[HSE06 ΔSCF on r²SCAN+rVV10 geometries] pristine (1̄11) facet of m-ZrO₂, surface O atom (bonded to 3 Zr, and to Ga of the adsorbate; 0.6 Å below the adsorbate-free surface's top heavy atom) beside intact adsorbed GaMe3, coverage 0.75 per nm² (remark: its lab check passed, but had no case like this): O 1s binding energy (referenced to the vacuum level of the adsorbate-free surface, calibrated to one measured line) = 535.30 eV, O 1s BE shift from the substrate signal = 0.12 eV
[r²SCAN ΔSCF on r²SCAN+rVV10 geometries] (0001) face of hexagonal-phase La₂O₃ after hydroxylation, with OH at an areal density of 10.0 nm⁻², surface O atom (bonded to 5 La; 3.3 Å below the adsorbate-free surface's top heavy atom) beside reacted F2 (split into 2 × F (on La)), coverage 0.83 per nm² (remark: its lab check passed, but had no case like this; one of several forms of this termination; the surface is metastable, as it has a lower form; other products may be lower; a little less sure, as it converged slowly): O 1s binding energy (referenced to the vacuum level of the adsorbate-free surface, calibrated to one measured line) = 531.86 eV
[r²SCAN ΔSCF on r²SCAN+rVV10 geometries] hydroxylated monoclinic HfO2(-111), with 2.3 terminal OH and 2.3 bridging OH per nm², surface O atom (bonded to Hf, and to P of the adsorbate; 0.1 Å above the adsorbate-free surface's top heavy atom) beside reacted PCl3 (split into Cl2P (on Hf and O) and Cl (on Hf)), coverage 0.76 per nm² (remark: its lab check passed, but had no case like this; other products may be lower): O 1s binding energy (referenced to the vacuum level of the adsorbate-free surface, calibrated to one measured line) = 536.67 eV, O 1s BE shift from the substrate signal = 1.47 eV, initial-state term of ΔEB(O 1s) relative to the substrate line = 0.79 eV, final-state contribution to the O 1s core-level shift relative to the substrate peak = 0.68 eV
[r²SCAN ΔSCF on r²SCAN+rVV10 geometries] OH/H-terminated Si(100)-(2×1) (one of each per dimer, all OH on the same side of the dimer row), surface O atom (bonded to 2 Si; 0.9 Å below the adsorbate-free surface's top heavy atom) beside reacted GeCl4 (split into Cl3Ge (on Si) and Cl (on Si)), coverage 0.85 per nm² (remark: its lab check passed, but had no case like this; the surface is metastable, as it has a lower form; includes a rearrangement of the slab; other products may be lower): O 1s binding energy (referenced to the vacuum level of the adsorbate-free surface, calibrated to one measured line) = 535.68 eV
[PBEsol ΔSCF on r²SCAN+rVV10 geometries] hydroxyl-covered (0001) face of alpha-Al₂O₃ bearing 15.3 bridged OH groups per square nanometre, O atom (in C4H10AlO4; bonded to O and Al) of the adsorbed product of the step O-AlMe(OiPr)* + O3 → O-Al(OiPr)(OOOMe)* (earlier: AlMe2(OiPr) monomer binds at O-H and loses Me as CH4), coverage 0.73 per nm² (remark: its lab check passed, but had no case like this; the product may have lower forms): O 1s binding energy (referenced to the vacuum level of the adsorbate-free surface, calibrated to one measured line) = 536.34 eV, O 1s BE shift from the substrate signal = 2.00 eV
[r²SCAN ΔSCF] a-HfO₂ between two TiN(001) contacts, O atom (bonded to 3 Hf at 2.04 to 2.28 Å; 3.4 Å from the defect's centre; 5.2 Å into the amorphous HfO2 from the electrode's outer plane) at N on O's site (2.4 Å into the amorphous HfO2 from the electrode's outer plane) in a stack (remark: atoms' shifts narrowly missed their lab check; one small model of the interface; the stack has a lower, rebuilt form; includes a wider rearrangement of the stack; the oxide's binding energies are probably too high): O 1s core-electron binding energy (CEBE) from the Fermi level, with one-line calibration to experiment = 531.25 eV
[HSE06 ΔSCF on r²SCAN+rVV10 geometries] hydroxylated (0001) slab of wurtzite ZnO (bridging OH: 5.6 nm⁻²), surface O atom (bonded to 3 Zn, and to Ga of the adsorbate; 0.1 Å above the adsorbate-free surface's top heavy atom) beside the adsorbed product of the step O-H* + O-GaMe2* → (O)2GaMe* + CH4 (earlier: GaMe3 binds at O-H and loses Me as CH4), coverage 0.92 per nm² (remark: its lab check passed, but had no case like this; the slab has an unscreened polarization field; the slab's own field lowers the top's lines by roughly 0.2 eV against the substrate's; the product may have lower forms): O 1s binding energy (referenced to the vacuum level of the adsorbate-free surface, calibrated to one measured line) = 532.22 eV, O 1s BE shift from the substrate signal = -0.89 eV
[r²SCAN ΔSCF on r²SCAN+rVV10 geometries] α-cristobalite SiO2(101) with 4.9 single silanols per nm², surface O atom (bonded to Si, and to P of the adsorbate; 0.1 Å above the adsorbate-free surface's top heavy atom) beside the adsorbed product of the step O-H* + PO(OMe)3 → O-PO(OMe)2* + MeOH, coverage 0.61 per nm² (remark: its lab check passed, but had no case like this; the product may have lower forms): O 1s binding energy (referenced to the vacuum level of the adsorbate-free surface, calibrated to one measured line) = 538.95 eV, O 1s BE shift from the substrate signal = 0.97 eV, initial-state term of ΔEB(O 1s) relative to the substrate line = 0.91 eV, final-state contribution to the O 1s core-level shift relative to the substrate peak = 0.06 eV
[r²SCAN ΔSCF on r²SCAN+rVV10 geometries] hydroxyl-covered anatase TiO₂(001) with a terminal OH density of 4.7 × 10¹⁴ cm⁻², surface O atom (bonded to 2 Ti, and to Si of the adsorbate; 0.7 Å below the adsorbate-free surface's top heavy atom) beside intact adsorbed Si(nPr)Cl3, coverage 0.78 per nm² (remark: its lab check passed, but had no case like this; the real surface's full reconstruction is left out): O 1s binding energy (referenced to the vacuum level of the adsorbate-free surface, calibrated to one measured line) = 536.70 eV, O 1s BE shift from the substrate signal = 1.05 eV, initial-state term of ΔEB(O 1s) relative to the substrate line = 0.30 eV, final-state contribution to the O 1s core-level shift relative to the substrate peak = 0.75 eV
[PBEsol ΔSCF on r²SCAN+rVV10 geometries] Ge(100)-(2×1), with one Cl on each dimer atom, O atom (in O4Ru; bonded to Ru, and to Ge of the surface; one of 2 alike) of reacted RuO4 (inserted into a surface bond), coverage 0.78 per nm² (remark: its lab check passed, but had no case like this; other products may be lower; less sure, as electrons probably drifted into a level that the hole pulls down): O 1s binding energy (referenced to the vacuum level of the adsorbate-free surface, calibrated to one measured line) = 536.12 eV
[r²SCAN ΔSCF on r²SCAN+rVV10 geometries] Ru(0001) surface with a monolayer of hydrogen adsorbed at fcc hollow sites, O atom (in a molecule with no bond to the surface; bonded to C) of intact adsorbed benzaldehyde, coverage 0.99 per nm² (remark: its lab check passed, but had no case like this; a charge-transfer final state, so the main line may lie higher): O 1s BE (vs. EF, one-point calibration to experiment) = 530.59 eV
[PBEsol ΔSCF on r²SCAN+rVV10 geometries] clean InP(110) slab, O atom (bonded to Ru, and to P of the surface; one of 2 alike) of intact adsorbed RuO4, coverage 0.68 per nm² (remark: its lab check passed, but had no case like this; partly dissociated, with a bond stretched by over 18%; at best metastable, as a reacted form is lower): O 1s binding energy (referenced to the vacuum level of the adsorbate-free surface, calibrated to one measured line) = 535.17 eV